Computed values

PBEsol gives Sn2SiO4 [Fd-3m] (remark: without LO-TO splitting) a highest optical phonon frequency at Γ of 780 1/cm.
r2SCAN predicts that TiAgGa2 [P3m1] (on the lattice of TiAgAl2) has a calculated energy band gap of 0.0 eV.